Relaxed structures from a DFT study of N2O adsorbed on Rh(111) precovered with 1.3 hfac per nm²

They can include metastable forms and reference structures, such as a clean host or a free molecule. Learned potentials proposed many of the starting structures, and made any amorphous part.

A slab (C10F12H2N2O5Rh100), relaxed in rev-vdW-DF2 with the first 50 atoms held:
131
Lattice="13.4753 0 0 -6.7377 11.67 0 0 0 25" pbc="T T F"
Rh 0 1.556 6
Rh 2.695 1.556 6
Rh 5.39 1.556 6
Rh 8.085 1.556 6
Rh 10.78 1.556 6
Rh -1.347 3.89 6
Rh 1.348 3.89 6
Rh 4.043 3.89 6
Rh 6.738 3.89 6
Rh 9.433 3.89 6
Rh -2.695 6.224 6
Rh 0 6.224 6
Rh 2.695 6.224 6
Rh 5.39 6.224 6
Rh 8.085 6.224 6
Rh -4.043 8.558 6
Rh -1.347 8.558 6
Rh 1.348 8.558 6
Rh 4.043 8.558 6
Rh 6.738 8.558 6
Rh -5.39 10.892 6
Rh -2.695 10.892 6
Rh 0 10.892 6
Rh 2.695 10.892 6
Rh 5.39 10.892 6
Rh 1.348 0.778 8.2
Rh 4.043 0.778 8.2
Rh 6.738 0.778 8.2
Rh 9.433 0.778 8.2
Rh 12.128 0.778 8.2
Rh 0 3.112 8.2
Rh 2.695 3.112 8.2
Rh 5.39 3.112 8.2
Rh 8.085 3.112 8.2
Rh 10.78 3.112 8.2
Rh -1.347 5.446 8.2
Rh 1.348 5.446 8.2
Rh 4.043 5.446 8.2
Rh 6.738 5.446 8.2
Rh 9.433 5.446 8.2
Rh -2.695 7.78 8.2
Rh 0 7.78 8.2
Rh 2.695 7.78 8.2
Rh 5.39 7.78 8.2
Rh 8.085 7.78 8.2
Rh -4.043 10.114 8.2
Rh -1.347 10.114 8.2
Rh 1.348 10.114 8.2
Rh 4.043 10.114 8.2
Rh 6.738 10.114 8.2
Rh 9.441 2.334 10.349
Rh 2.687 4.666 10.35
Rh 5.39 4.667 10.347
Rh 8.091 4.671 10.349
Rh 0.008 9.331 10.348
Rh 2.687 0.007 10.366
Rh 5.392 0.002 10.357
Rh 1.345 2.316 10.392
Rh 4.045 2.333 10.357
Rh 6.764 2.321 10.396
Rh 12.119 2.329 10.422
Rh -0.02 4.647 10.366
Rh -2.692 4.672 10.371
Rh -4.018 6.989 10.389
Rh -1.349 6.994 10.359
Rh 1.343 6.997 10.351
Rh 4.04 7.019 10.38
Rh 6.741 7.01 10.352
Rh -5.385 9.342 10.357
Rh -2.678 9.324 10.384
Rh 2.687 9.312 10.405
Rh 5.383 9.342 10.371
Rh 1.351 11.663 10.351
Rh 4.045 11.662 10.358
Rh 6.708 11.666 10.417
Rh 5.39 1.569 12.522
Rh 10.761 1.614 12.531
Rh 1.366 3.932 12.513
Rh 4.046 3.903 12.512
Rh 6.722 3.91 12.517
Rh 9.391 3.936 12.507
Rh 0.028 6.212 12.541
Rh 2.709 6.209 12.515
Rh 5.398 6.213 12.517
Rh 8.066 6.235 12.519
Rh 6.761 8.545 12.512
Rh -4.04 8.573 12.518
Rh -5.386 10.873 12.521
Rh -2.71 10.915 12.523
Rh -0.023 10.941 12.51
Rh 2.651 10.887 12.549
Rh -0.006 1.555 12.589
Rh 2.701 1.57 12.639
Rh 8.1 1.58 12.601
Rh -1.342 3.914 12.571
Rh 4.019 8.546 12.572
Rh -1.354 8.644 12.55
Rh 1.306 8.565 12.585
Rh -2.686 6.255 12.75
Rh 5.368 10.876 12.751
O 9.549 1.28 14.241
O -0.111 8.283 14.246
C -0.31 6.919 14.46
C 2.998 11.587 14.476
N 2.369 1.648 14.593
O 0.11 1.707 14.635
O -1.705 4.182 14.55
O 4.271 8.827 14.554
C -1.764 6.629 14.674
C 4.449 11.265 14.681
C -2.342 5.318 14.76
C 4.969 9.93 14.761
H 11.78 0.387 15.158
N 1.322 1.698 15.178
H -2.313 7.435 15.175
F 9.146 4.089 15.281
F 1.927 6.827 15.323
F 6.866 8.558 15.265
F 0.749 11.468 15.315
C 0.653 6.42 15.555
C 2.041 11.137 15.596
F 0.665 5.077 15.666
C 9.902 5.15 15.666
F 9.102 6.243 15.681
C 6.184 9.67 15.667
F 7.062 10.692 15.707
F 2.084 9.818 15.83
F 9.104 0.105 16.749
F 0.284 6.928 16.757
F 10.304 4.918 16.932
F 5.759 9.44 16.926

A slab (C10F12H2N2O5Rh100), relaxed in rev-vdW-DF2 with the first 50 atoms held:
131
Lattice="13.4753 0 0 -6.7377 11.67 0 0 0 25" pbc="T T F"
Rh 0 1.556 6
Rh 2.695 1.556 6
Rh 5.39 1.556 6
Rh 8.085 1.556 6
Rh 10.78 1.556 6
Rh -1.347 3.89 6
Rh 1.348 3.89 6
Rh 4.043 3.89 6
Rh 6.738 3.89 6
Rh 9.433 3.89 6
Rh -2.695 6.224 6
Rh 0 6.224 6
Rh 2.695 6.224 6
Rh 5.39 6.224 6
Rh 8.085 6.224 6
Rh -4.043 8.558 6
Rh -1.347 8.558 6
Rh 1.348 8.558 6
Rh 4.043 8.558 6
Rh 6.738 8.558 6
Rh -5.39 10.892 6
Rh -2.695 10.892 6
Rh 0 10.892 6
Rh 2.695 10.892 6
Rh 5.39 10.892 6
Rh 1.348 0.778 8.2
Rh 4.043 0.778 8.2
Rh 6.738 0.778 8.2
Rh 9.433 0.778 8.2
Rh 12.128 0.778 8.2
Rh 0 3.112 8.2
Rh 2.695 3.112 8.2
Rh 5.39 3.112 8.2
Rh 8.085 3.112 8.2
Rh 10.78 3.112 8.2
Rh -1.347 5.446 8.2
Rh 1.348 5.446 8.2
Rh 4.043 5.446 8.2
Rh 6.738 5.446 8.2
Rh 9.433 5.446 8.2
Rh -2.695 7.78 8.2
Rh 0 7.78 8.2
Rh 2.695 7.78 8.2
Rh 5.39 7.78 8.2
Rh 8.085 7.78 8.2
Rh -4.043 10.114 8.2
Rh -1.347 10.114 8.2
Rh 1.348 10.114 8.2
Rh 4.043 10.114 8.2
Rh 6.738 10.114 8.2
Rh 8.098 0.002 10.343
Rh 1.344 2.331 10.345
Rh 6.74 2.329 10.345
Rh 2.691 4.669 10.345
Rh 1.338 7.007 10.349
Rh -4.047 11.66 10.348
Rh 5.388 0.001 10.357
Rh -1.334 2.335 10.407
Rh 4.016 2.313 10.403
Rh 9.445 2.337 10.354
Rh -0.024 4.663 10.364
Rh 5.405 4.654 10.376
Rh 8.07 4.657 10.386
Rh 10.775 4.67 10.369
Rh -4.025 6.98 10.396
Rh -1.351 7.003 10.361
Rh 4.046 7.002 10.356
Rh 6.744 7.012 10.387
Rh -2.683 9.32 10.391
Rh 2.67 9.322 10.399
Rh 5.389 9.337 10.373
Rh 8.075 9.315 10.372
Rh 0 9.364 10.384
Rh 4.069 11.65 10.386
Rh 6.735 11.662 10.357
Rh 10.785 1.548 12.517
Rh 0.004 1.622 12.546
Rh 8.186 1.562 12.539
Rh 1.352 3.942 12.503
Rh 4.008 3.921 12.512
Rh 9.414 3.89 12.515
Rh 0.027 6.219 12.537
Rh 2.71 6.235 12.511
Rh 5.383 6.214 12.525
Rh 8.079 6.214 12.533
Rh 4.012 8.538 12.52
Rh -4.042 8.554 12.524
Rh -5.365 10.872 12.538
Rh -2.723 10.889 12.518
Rh 2.729 10.883 12.526
Rh 2.644 1.57 12.596
Rh 5.265 1.588 12.564
Rh -1.352 3.909 12.575
Rh 6.714 3.875 12.635
Rh 6.737 8.547 12.591
Rh 1.311 8.588 12.602
Rh -1.351 8.651 12.561
Rh 0.005 10.956 12.629
Rh -2.683 6.244 12.757
Rh 5.41 10.9 12.754
N 6.852 0.975 13.841
O 1.257 1.276 14.246
O -0.091 8.269 14.255
N 6.067 1.826 14.542
C -0.301 6.905 14.464
C -5.679 11.578 14.459
O 6.529 3.076 14.562
O -1.692 4.174 14.563
O 6.403 8.845 14.576
C -1.758 6.623 14.676
C 6.341 11.295 14.672
C -2.332 5.311 14.767
C 5.764 9.985 14.768
H 12.531 0.437 15.166
H -2.306 7.43 15.177
F 9.184 4.062 15.327
F 1.93 6.775 15.335
F 3.791 8.756 15.329
F -3.45 11.515 15.343
C 0.647 6.394 15.564
F -4.678 9.735 15.648
C -4.719 11.081 15.556
F 0.637 5.053 15.685
C 9.917 5.146 15.681
F 9.099 6.224 15.668
C 4.538 9.832 15.682
F 3.729 10.918 15.671
F 0.285 6.918 16.761
F -5.107 11.561 16.762
F 10.33 4.958 16.953
F 4.947 9.639 16.954

A slab (C10F12H2N2O5Rh100), relaxed in rev-vdW-DF2 with the first 50 atoms held:
131
Lattice="13.4753 0 0 -6.7377 11.67 0 0 0 25" pbc="T T F"
Rh 0 1.556 6
Rh 2.695 1.556 6
Rh 5.39 1.556 6
Rh 8.085 1.556 6
Rh 10.78 1.556 6
Rh -1.347 3.89 6
Rh 1.348 3.89 6
Rh 4.043 3.89 6
Rh 6.738 3.89 6
Rh 9.433 3.89 6
Rh -2.695 6.224 6
Rh 0 6.224 6
Rh 2.695 6.224 6
Rh 5.39 6.224 6
Rh 8.085 6.224 6
Rh -4.043 8.558 6
Rh -1.347 8.558 6
Rh 1.348 8.558 6
Rh 4.043 8.558 6
Rh 6.738 8.558 6
Rh -5.39 10.892 6
Rh -2.695 10.892 6
Rh 0 10.892 6
Rh 2.695 10.892 6
Rh 5.39 10.892 6
Rh 1.348 0.778 8.2
Rh 4.043 0.778 8.2
Rh 6.738 0.778 8.2
Rh 9.433 0.778 8.2
Rh 12.128 0.778 8.2
Rh 0 3.112 8.2
Rh 2.695 3.112 8.2
Rh 5.39 3.112 8.2
Rh 8.085 3.112 8.2
Rh 10.78 3.112 8.2
Rh -1.347 5.446 8.2
Rh 1.348 5.446 8.2
Rh 4.043 5.446 8.2
Rh 6.738 5.446 8.2
Rh 9.433 5.446 8.2
Rh -2.695 7.78 8.2
Rh 0 7.78 8.2
Rh 2.695 7.78 8.2
Rh 5.39 7.78 8.2
Rh 8.085 7.78 8.2
Rh -4.043 10.114 8.2
Rh -1.347 10.114 8.2
Rh 1.348 10.114 8.2
Rh 4.043 10.114 8.2
Rh 6.738 10.114 8.2
Rh 1.358 2.327 10.348
Rh 10.775 4.664 10.35
Rh 4.045 7.002 10.346
Rh 2.695 9.336 10.35
Rh 5.389 0.017 10.383
Rh 8.089 0.006 10.353
Rh -1.325 2.329 10.393
Rh 4.036 2.308 10.407
Rh 6.732 2.339 10.37
Rh 9.442 2.33 10.357
Rh 0.004 4.668 10.354
Rh 2.698 4.663 10.35
Rh 5.392 4.659 10.355
Rh 8.06 4.655 10.391
Rh -1.344 7.003 10.358
Rh 1.359 6.986 10.415
Rh 6.724 7 10.409
Rh 9.436 6.991 10.37
Rh -2.692 9.334 10.368
Rh -0.006 9.335 10.368
Rh 5.394 9.34 10.369
Rh 8.071 9.315 10.368
Rh -4.043 11.661 10.352
Rh 4.07 11.655 10.388
Rh 6.738 11.659 10.358
Rh 8.111 1.556 12.512
Rh 10.782 1.561 12.52
Rh -1.371 3.878 12.519
Rh 1.336 3.928 12.504
Rh 4.007 3.884 12.544
Rh 9.432 3.894 12.523
Rh 8.103 6.218 12.527
Rh 5.381 6.286 12.532
Rh -4.04 8.559 12.515
Rh 1.35 8.586 12.517
Rh 4.009 8.602 12.505
Rh -5.358 10.87 12.543
Rh -2.69 10.885 12.514
Rh 0.019 10.897 12.517
Rh 2.684 10.906 12.521
Rh 0 1.626 12.55
Rh 2.659 1.558 12.588
Rh 5.377 1.553 12.584
Rh -2.697 6.22 12.598
Rh 0.008 6.226 12.591
Rh 2.713 6.244 12.594
Rh -1.348 8.601 12.583
Rh 6.751 8.566 12.583
Rh 6.725 3.901 12.75
Rh 5.406 10.911 12.753
O 1.24 1.27 14.247
O 4.14 5.953 14.236
N -1.353 6.153 14.19
C 4.34 4.591 14.467
C -5.692 11.575 14.463
O 5.707 1.85 14.563
O -1.35 8.339 14.629
O 6.389 8.835 14.565
C 5.797 4.298 14.672
C 6.33 11.283 14.679
C 6.362 2.981 14.758
C 5.752 9.974 14.767
N -1.327 7.1 15.019
H 12.517 0.422 15.177
H 6.353 5.105 15.166
F 8.326 1.72 15.302
F 2.095 4.435 15.309
F 3.757 8.753 15.281
F -3.45 11.482 15.313
C 3.392 4.124 15.586
C -4.724 11.081 15.555
C 7.588 2.802 15.669
F 8.41 3.877 15.674
F -4.715 9.739 15.676
C 4.519 9.808 15.671
F 3.725 10.905 15.692
F 3.459 2.803 15.813
F 3.71 4.76 16.742
F -5.084 11.599 16.755
F 7.178 2.593 16.937
F 4.92 9.566 16.936

A slab (C10F12H2N2O5Rh100), relaxed in rev-vdW-DF2 with the first 50 atoms held:
131
Lattice="13.4753 0 0 -6.7377 11.67 0 0 0 25" pbc="T T F"
Rh 0 1.556 6
Rh 2.695 1.556 6
Rh 5.39 1.556 6
Rh 8.085 1.556 6
Rh 10.78 1.556 6
Rh -1.347 3.89 6
Rh 1.348 3.89 6
Rh 4.043 3.89 6
Rh 6.738 3.89 6
Rh 9.433 3.89 6
Rh -2.695 6.224 6
Rh 0 6.224 6
Rh 2.695 6.224 6
Rh 5.39 6.224 6
Rh 8.085 6.224 6
Rh -4.043 8.558 6
Rh -1.347 8.558 6
Rh 1.348 8.558 6
Rh 4.043 8.558 6
Rh 6.738 8.558 6
Rh -5.39 10.892 6
Rh -2.695 10.892 6
Rh 0 10.892 6
Rh 2.695 10.892 6
Rh 5.39 10.892 6
Rh 1.348 0.778 8.2
Rh 4.043 0.778 8.2
Rh 6.738 0.778 8.2
Rh 9.433 0.778 8.2
Rh 12.128 0.778 8.2
Rh 0 3.112 8.2
Rh 2.695 3.112 8.2
Rh 5.39 3.112 8.2
Rh 8.085 3.112 8.2
Rh 10.78 3.112 8.2
Rh -1.347 5.446 8.2
Rh 1.348 5.446 8.2
Rh 4.043 5.446 8.2
Rh 6.738 5.446 8.2
Rh 9.433 5.446 8.2
Rh -2.695 7.78 8.2
Rh 0 7.78 8.2
Rh 2.695 7.78 8.2
Rh 5.39 7.78 8.2
Rh 8.085 7.78 8.2
Rh -4.043 10.114 8.2
Rh -1.347 10.114 8.2
Rh 1.348 10.114 8.2
Rh 4.043 10.114 8.2
Rh 6.738 10.114 8.2
Rh 6.736 6.997 10.344
Rh 9.434 6.994 10.349
Rh -2.695 9.334 10.348
Rh 5.382 9.337 10.35
Rh 4.036 11.665 10.346
Rh 0 0.008 10.374
Rh 2.692 0.004 10.368
Rh 5.393 0.004 10.355
Rh 8.081 0.005 10.353
Rh 1.362 2.328 10.387
Rh 9.43 2.338 10.361
Rh 12.116 2.324 10.397
Rh 4.042 2.351 10.363
Rh 6.734 2.36 10.368
Rh -0.002 4.658 10.355
Rh 2.693 4.695 10.39
Rh 5.395 4.679 10.41
Rh 8.091 4.659 10.369
Rh 10.758 4.65 10.392
Rh -1.342 6.993 10.352
Rh 1.358 7.006 10.371
Rh 4.034 7.005 10.36
Rh 0.016 9.329 10.384
Rh 8.057 9.323 10.392
Rh 2.675 9.355 10.409
Rh 5.375 1.535 12.521
Rh 8.038 1.53 12.547
Rh 10.834 1.517 12.533
Rh -1.342 3.89 12.517
Rh 1.348 3.915 12.529
Rh 4.031 3.885 12.52
Rh -2.678 6.232 12.524
Rh -0.023 6.209 12.513
Rh 5.447 6.199 12.529
Rh 8.139 6.233 12.501
Rh -4.017 8.558 12.516
Rh -1.365 8.553 12.518
Rh 4.054 8.592 12.544
Rh -5.384 10.849 12.517
Rh -2.689 10.881 12.519
Rh -0.027 10.881 12.518
Rh 5.431 10.881 12.51
Rh 0.012 1.56 12.583
Rh 2.694 1.552 12.645
Rh 6.736 3.868 12.583
Rh 6.741 8.522 12.593
Rh 1.347 8.572 12.589
Rh 2.713 10.924 12.585
Rh 9.441 3.866 12.746
Rh 2.711 6.233 12.749
O 9.913 0.617 14.241
O 5.774 7.442 14.237
C 8.833 1.471 14.462
C 4.493 7.948 14.467
O 0.084 1.549 14.644
N 2.345 1.52 14.6
O 7.162 4.053 14.56
O 1.43 8.125 14.566
C 9.312 2.876 14.67
C 3.513 6.832 14.672
C 8.468 4.033 14.759
C 2.088 6.996 14.759
N 1.297 1.53 15.183
H 10.29 2.946 15.163
H 3.934 5.946 15.164
F 0.017 5.919 15.306
F 8.409 6.37 15.275
F 5.465 9.984 15.296
F 0.896 11.254 15.332
C 7.93 0.889 15.565
C 4.56 9.006 15.584
F 6.767 1.557 15.694
F 1.847 4.766 15.655
C 8.945 5.183 15.662
F 10.292 5.323 15.676
C 1.326 6.016 15.667
F 3.378 9.595 15.817
F 4.968 8.421 16.738
F 8.57 0.945 16.759
F 8.543 4.955 16.929
F 1.358 6.463 16.939

A slab (C10F12H2N2O5Rh100), relaxed in rev-vdW-DF2 with the first 50 atoms held:
131
Lattice="13.4753 0 0 -6.7377 11.67 0 0 0 25" pbc="T T F"
Rh 0 1.556 6
Rh 2.695 1.556 6
Rh 5.39 1.556 6
Rh 8.085 1.556 6
Rh 10.78 1.556 6
Rh -1.347 3.89 6
Rh 1.348 3.89 6
Rh 4.043 3.89 6
Rh 6.738 3.89 6
Rh 9.433 3.89 6
Rh -2.695 6.224 6
Rh 0 6.224 6
Rh 2.695 6.224 6
Rh 5.39 6.224 6
Rh 8.085 6.224 6
Rh -4.043 8.558 6
Rh -1.347 8.558 6
Rh 1.348 8.558 6
Rh 4.043 8.558 6
Rh 6.738 8.558 6
Rh -5.39 10.892 6
Rh -2.695 10.892 6
Rh 0 10.892 6
Rh 2.695 10.892 6
Rh 5.39 10.892 6
Rh 1.348 0.778 8.2
Rh 4.043 0.778 8.2
Rh 6.738 0.778 8.2
Rh 9.433 0.778 8.2
Rh 12.128 0.778 8.2
Rh 0 3.112 8.2
Rh 2.695 3.112 8.2
Rh 5.39 3.112 8.2
Rh 8.085 3.112 8.2
Rh 10.78 3.112 8.2
Rh -1.347 5.446 8.2
Rh 1.348 5.446 8.2
Rh 4.043 5.446 8.2
Rh 6.738 5.446 8.2
Rh 9.433 5.446 8.2
Rh -2.695 7.78 8.2
Rh 0 7.78 8.2
Rh 2.695 7.78 8.2
Rh 5.39 7.78 8.2
Rh 8.085 7.78 8.2
Rh -4.043 10.114 8.2
Rh -1.347 10.114 8.2
Rh 1.348 10.114 8.2
Rh 4.043 10.114 8.2
Rh 6.738 10.114 8.2
Rh 1.347 2.33 10.345
Rh 2.696 4.673 10.347
Rh -2.703 9.33 10.348
Rh 5.385 0 10.352
Rh 8.093 0 10.354
Rh -1.334 2.318 10.388
Rh 4.013 2.322 10.394
Rh 6.737 2.338 10.354
Rh 9.441 2.342 10.385
Rh -0.007 4.669 10.352
Rh 5.396 4.674 10.352
Rh 8.087 4.674 10.371
Rh 10.761 4.656 10.368
Rh -1.354 6.996 10.352
Rh 1.343 7.008 10.354
Rh 4.056 7.011 10.358
Rh 6.763 7 10.424
Rh 9.43 6.995 10.364
Rh -0.032 9.323 10.396
Rh 2.696 9.338 10.356
Rh 5.402 9.337 10.378
Rh 8.079 9.31 10.4
Rh -4.049 11.662 10.354
Rh 4.068 11.653 10.393
Rh 6.738 11.659 10.362
Rh 8.073 1.54 12.522
Rh 0.002 1.645 12.549
Rh 5.385 1.564 12.521
Rh 10.785 1.552 12.523
Rh -1.34 3.911 12.517
Rh 4.037 3.912 12.52
Rh 6.705 3.876 12.517
Rh 1.358 3.95 12.509
Rh 0.025 6.234 12.516
Rh 2.702 6.239 12.52
Rh 5.37 6.217 12.528
Rh -4.024 8.627 12.538
Rh 1.333 8.567 12.522
Rh 4.005 8.555 12.521
Rh -2.662 10.941 12.51
Rh 0.011 10.912 12.526
Rh 2.683 10.899 12.529
Rh 2.672 1.588 12.597
Rh 9.438 3.877 12.58
Rh -2.652 6.206 12.55
Rh -1.366 8.572 12.604
Rh 6.742 8.564 12.574
Rh -5.36 10.902 12.55
Rh 8.103 6.21 12.743
Rh 5.4 10.909 12.767
O 1.239 1.316 14.244
O -2.801 8.277 14.25
C -3.007 6.915 14.47
C -5.689 11.619 14.471
O 9.146 4.168 14.564
O 6.464 8.867 14.563
C 9.012 6.612 14.668
C 6.333 11.311 14.68
C 8.468 5.286 14.756
C 5.786 9.986 14.761
H 8.431 7.412 15.145
H 12.505 0.437 15.181
F 6.522 3.98 15.245
F 3.846 8.693 15.311
F -3.45 11.49 15.337
F -0.786 6.868 15.379
C -2.057 6.435 15.584
C -4.745 11.175 15.599
F -2.017 5.096 15.711
C 7.238 5.071 15.652
F 6.398 6.125 15.675
C 4.574 9.78 15.682
F 3.739 10.844 15.713
F -4.803 9.85 15.838
F 1.658 0.137 16.753
F -2.458 6.947 16.779
F 7.639 4.825 16.916
F 5.004 9.559 16.944
O 8.052 7.743 17.855
N -4.63 8.441 18.405
N -3.875 9.108 18.927

A slab (C10F12H2N2O5Rh100), relaxed in rev-vdW-DF2 with the first 50 atoms held:
131
Lattice="13.4753 0 0 -6.7377 11.67 0 0 0 27.5" pbc="T T F"
Rh 0 1.556 6
Rh 2.695 1.556 6
Rh 5.39 1.556 6
Rh 8.085 1.556 6
Rh 10.78 1.556 6
Rh -1.347 3.89 6
Rh 1.348 3.89 6
Rh 4.043 3.89 6
Rh 6.738 3.89 6
Rh 9.433 3.89 6
Rh -2.695 6.224 6
Rh 0 6.224 6
Rh 2.695 6.224 6
Rh 5.39 6.224 6
Rh 8.085 6.224 6
Rh -4.043 8.558 6
Rh -1.347 8.558 6
Rh 1.348 8.558 6
Rh 4.043 8.558 6
Rh 6.738 8.558 6
Rh -5.39 10.892 6
Rh -2.695 10.892 6
Rh 0 10.892 6
Rh 2.695 10.892 6
Rh 5.39 10.892 6
Rh 1.348 0.778 8.2
Rh 4.043 0.778 8.2
Rh 6.738 0.778 8.2
Rh 9.433 0.778 8.2
Rh 12.128 0.778 8.2
Rh 0 3.112 8.2
Rh 2.695 3.112 8.2
Rh 5.39 3.112 8.2
Rh 8.085 3.112 8.2
Rh 10.78 3.112 8.2
Rh -1.347 5.446 8.2
Rh 1.348 5.446 8.2
Rh 4.043 5.446 8.2
Rh 6.738 5.446 8.2
Rh 9.433 5.446 8.2
Rh -2.695 7.78 8.2
Rh 0 7.78 8.2
Rh 2.695 7.78 8.2
Rh 5.39 7.78 8.2
Rh 8.085 7.78 8.2
Rh -4.043 10.114 8.2
Rh -1.347 10.114 8.2
Rh 1.348 10.114 8.2
Rh 4.043 10.114 8.2
Rh 6.738 10.114 8.2
Rh 1.347 2.33 10.346
Rh 2.696 4.673 10.347
Rh -2.703 9.33 10.348
Rh 5.385 0.001 10.353
Rh 8.093 0 10.354
Rh -1.334 2.318 10.389
Rh 4.013 2.322 10.394
Rh 6.737 2.338 10.354
Rh 9.441 2.342 10.386
Rh -0.007 4.669 10.352
Rh 5.395 4.673 10.352
Rh 8.087 4.674 10.371
Rh 10.761 4.655 10.368
Rh -1.353 6.996 10.351
Rh 1.343 7.008 10.354
Rh 4.056 7.011 10.358
Rh 6.763 7 10.424
Rh 9.43 6.996 10.363
Rh -0.031 9.323 10.395
Rh 2.695 9.338 10.356
Rh 5.402 9.337 10.378
Rh 8.079 9.311 10.4
Rh -4.049 11.662 10.355
Rh 4.068 11.654 10.394
Rh 6.739 11.659 10.363
Rh 8.073 1.541 12.522
Rh 5.385 1.565 12.522
Rh 10.785 1.553 12.524
Rh -1.34 3.91 12.517
Rh 1.358 3.95 12.51
Rh 4.037 3.912 12.521
Rh 6.706 3.876 12.517
Rh -2.651 6.207 12.548
Rh 0.025 6.234 12.516
Rh 2.702 6.239 12.521
Rh 5.37 6.216 12.528
Rh -4.023 8.628 12.537
Rh 1.333 8.567 12.522
Rh 4.005 8.555 12.52
Rh -2.662 10.941 12.51
Rh 0.011 10.913 12.527
Rh 2.682 10.899 12.528
Rh 0.002 1.644 12.551
Rh 2.672 1.587 12.599
Rh 9.437 3.878 12.582
Rh -1.365 8.572 12.604
Rh 6.741 8.564 12.574
Rh -5.361 10.9 12.552
Rh 8.103 6.213 12.742
Rh 5.398 10.909 12.768
O 1.243 1.308 14.246
O -2.793 8.28 14.246
C -3.001 6.918 14.467
C -5.69 11.612 14.475
O 9.138 4.174 14.565
O 6.457 8.866 14.563
C 9.017 6.621 14.663
C 6.33 11.311 14.683
C 8.467 5.298 14.755
C 5.78 9.987 14.761
H 8.44 7.426 15.135
H 12.506 0.437 15.186
F 6.531 3.995 15.292
F 3.834 8.699 15.306
F -3.45 11.449 15.335
F -0.783 6.875 15.382
C -2.053 6.433 15.581
C -4.75 11.165 15.609
F -2.005 5.092 15.69
C 7.24 5.099 15.661
F 6.394 6.15 15.656
C 4.569 9.78 15.682
F 3.741 10.848 15.728
F -4.836 9.848 15.878
F 1.671 0.16 16.751
F -2.463 6.928 16.776
F 7.649 4.902 16.932
F 5.002 9.542 16.943
N 12.87 0.066 19.211
N 6.412 10.684 19.533
O 6.703 9.581 19.867

A slab (C10F12H2N2O5Rh100), relaxed in rev-vdW-DF2 with the first 50 atoms held:
131
Lattice="13.4753 0 0 -6.7377 11.67 0 0 0 27.5" pbc="T T F"
Rh 0 1.556 6
Rh 2.695 1.556 6
Rh 5.39 1.556 6
Rh 8.085 1.556 6
Rh 10.78 1.556 6
Rh -1.347 3.89 6
Rh 1.348 3.89 6
Rh 4.043 3.89 6
Rh 6.738 3.89 6
Rh 9.433 3.89 6
Rh -2.695 6.224 6
Rh 0 6.224 6
Rh 2.695 6.224 6
Rh 5.39 6.224 6
Rh 8.085 6.224 6
Rh -4.043 8.558 6
Rh -1.347 8.558 6
Rh 1.348 8.558 6
Rh 4.043 8.558 6
Rh 6.738 8.558 6
Rh -5.39 10.892 6
Rh -2.695 10.892 6
Rh 0 10.892 6
Rh 2.695 10.892 6
Rh 5.39 10.892 6
Rh 1.348 0.778 8.2
Rh 4.043 0.778 8.2
Rh 6.738 0.778 8.2
Rh 9.433 0.778 8.2
Rh 12.128 0.778 8.2
Rh 0 3.112 8.2
Rh 2.695 3.112 8.2
Rh 5.39 3.112 8.2
Rh 8.085 3.112 8.2
Rh 10.78 3.112 8.2
Rh -1.347 5.446 8.2
Rh 1.348 5.446 8.2
Rh 4.043 5.446 8.2
Rh 6.738 5.446 8.2
Rh 9.433 5.446 8.2
Rh -2.695 7.78 8.2
Rh 0 7.78 8.2
Rh 2.695 7.78 8.2
Rh 5.39 7.78 8.2
Rh 8.085 7.78 8.2
Rh -4.043 10.114 8.2
Rh -1.347 10.114 8.2
Rh 1.348 10.114 8.2
Rh 4.043 10.114 8.2
Rh 6.738 10.114 8.2
Rh 9.424 2.323 10.348
Rh 6.738 6.994 10.346
Rh -5.39 9.339 10.346
Rh -0.004 0.008 10.354
Rh 2.708 0.009 10.358
Rh 1.349 2.335 10.356
Rh 4.055 2.332 10.379
Rh 6.728 2.311 10.404
Rh 12.096 2.322 10.393
Rh 2.72 4.649 10.393
Rh 0.008 4.669 10.352
Rh 5.39 4.66 10.364
Rh 8.08 4.659 10.354
Rh 10.773 4.668 10.352
Rh -1.348 7.006 10.354
Rh 1.357 7.01 10.387
Rh 4.056 6.989 10.389
Rh 9.404 6.992 10.393
Rh -2.689 9.343 10.352
Rh 0.002 9.339 10.37
Rh 2.675 9.326 10.374
Rh 5.384 9.334 10.351
Rh -1.321 11.666 10.427
Rh 1.344 11.665 10.365
Rh 4.037 11.665 10.351
Rh -0.018 1.566 12.525
Rh 2.653 1.553 12.527
Rh 8.102 1.628 12.543
Rh -1.339 3.912 12.525
Rh 1.331 3.898 12.53
Rh 9.467 3.936 12.512
Rh -2.705 6.233 12.522
Rh -0.014 6.21 12.526
Rh 2.699 6.221 12.523
Rh -1.383 8.544 12.521
Rh -4.049 8.58 12.52
Rh 4.048 8.58 12.523
Rh 6.746 8.616 12.511
Rh -5.387 10.908 12.52
Rh -2.719 10.885 12.531
Rh 2.74 10.875 12.549
Rh 5.416 10.901 12.515
Rh 5.39 1.563 12.576
Rh 10.76 1.567 12.612
Rh 6.766 3.9 12.551
Rh 5.389 6.313 12.557
Rh 8.06 6.251 12.604
Rh 1.347 8.546 12.589
Rh 0.018 10.878 12.742
Rh 4.049 3.907 12.767
O 6.63 5.977 14.247
O 9.334 1.28 14.252
C 6.436 4.611 14.476
C 2.39 11.588 14.47
O 5.117 1.867 14.564
O 1.057 8.846 14.573
C 4.983 4.308 14.687
C 0.932 11.291 14.669
C 4.434 2.986 14.761
C 0.382 9.969 14.758
H 7.093 0.426 15.141
H 4.42 5.103 15.191
F 2.5 1.682 15.302
F 8.679 4.453 15.33
F -1.551 8.662 15.291
F 4.606 11.547 15.389
C 7.38 4.166 15.608
F -1.698 10.816 15.647
C 3.337 11.105 15.585
C 3.218 2.774 15.675
F 2.376 3.832 15.7
C -0.849 9.77 15.658
F 3.387 9.765 15.698
F 7.299 2.851 15.877
F 7.065 4.833 16.747
F 2.925 11.599 16.779
F 3.641 2.56 16.939
F -0.446 9.578 16.933
N -4.484 10.674 18.292
N -4.748 10.028 19.189
O -5.026 9.354 20.129
